First-principles data

non-crystalline InGaZnO4 formed by cooling at 3 kelvin per picosecond, In atom (with a share of the trapped electrons; neighbours O at 2.18, 2.24, 2.40, 2.44 and 2.44 Å; nearest metal Ga at 2.64 Å; 4.46 Å from the defect) at interstitial H (charge -1; as a hydroxyl; nearest metals Ga at 2.4 Å, Zn at 2.6 Å, Ga at 2.6 Å, In at 2.7 Å and In at 2.9 Å)
functional: r²SCAN
remark: a learned potential made the glass; metals trap two of the electrons, and in HSE06 such forms are almost never as stable as charge +1; includes a lasting rearrangement of the glass
change in s-orbital occupation in the atomic sphere relative to the same atom in the defect-free structure: 0.16

amorphous In-Zn oxide (In:Zn = 1:2), In atom (with a share of the trapped electrons; neighbours O at 2.08, 2.13, 2.20 and 2.26 Å; nearest metal In at 2.82 Å; 4.81 Å from the defect) at an O vacancy holding one H (charge -1; as H on metal; the missing O was bonded to 1 In and 2 Zn; nearest metals Zn at 1.8 Å, Zn at 2.0 Å, In at 2.2 Å, In at 3.2 Å and Zn at 3.3 Å)
functional: r²SCAN
remark: a learned potential made the glass; it may ionize in a larger cell; metals trap two of the electrons, and in HSE06 such forms are almost never as stable as charge +1
change in s-orbital occupation in the atomic sphere relative to the same atom in the defect-free structure: 0.08

a-In–Ga–Zn–O with cation ratio In:Ga:Zn = 4:1:1, In atom (with a share of the trapped electrons; neighbours O at 2.15, 2.20, 2.26, 2.37 and 2.51 Å; nearest metal Ga at 2.81 Å; 1.71 Å from the defect) at an O vacancy holding one H (charge -1; as H on metal; the missing O was bonded to 3 In and 1 Zn; nearest metals Ga at 1.7 Å, In at 1.7 Å, In at 2.5 Å, In at 2.9 Å and Zn at 3.2 Å)
functional: r²SCAN
remark: a learned potential made the glass; metals trap two of the electrons, and in HSE06 such forms are almost never as stable as charge +1
change in s-orbital occupation in the atomic sphere relative to the same atom in the defect-free structure: 0.09

a-In–Ga–Zn–O with cation ratio In:Ga:Zn = 1:3:6, Zn atom (with a share of the trapped electrons; neighbours O at 1.95, 2.00 and 2.02 Å; nearest metal Zn at 2.62 Å; 1.8 Å from the defect) at an O vacancy (charge 0; the missing O was bonded to 4 Zn; nearest metals Zn at 1.6 Å, Zn at 1.7 Å, Zn at 1.8 Å, Zn at 1.9 Å and Zn at 2.7 Å)
functional: r²SCAN
remark: a learned potential made the glass
change in s-orbital occupation in the atomic sphere relative to the same atom in the defect-free structure: 0.05